Task: estimate the PBEsol on r2SCAN geometries result for an extra Co atom in amorphous SiOₓ with x = 1.75 (charge +1, mean over cells) (remark: not checked against measurements; the glass is a bond-switching model).
Answer: migration barrier over 10 Å from the lowest-energy site 0.81 eV

Q: What does r2SCAN+rVV10 on r2SCAN geometries give for Ir interstitial in a-SrTiO3 (q = 0 e, averaged over the simulation cells) (remark: not checked against measurements; a learned potential made the glass)?
A: The migration barrier over 10 Å from the lowest-energy site is 1.87 eV.

Q: What does PBEsol on r2SCAN geometries give for Zn interstitial in a-Nb2O5 (q = +2 e, averaged over the simulation cells) (remark: not checked against measurements; a learned potential made the glass)?
A: The migration barrier over 10 Å from the lowest-energy site is 0.98 eV.

Task: estimate the HSE06 on r2SCAN geometries result for a single Ir impurity atom in H-free SiOC glass with 9% C (q = +1 e, averaged over the simulation cells) (remark: not checked against measurements; the glass is a bond-switching model).
Answer: migration barrier over 10 Å from the lowest-energy site 3.90 eV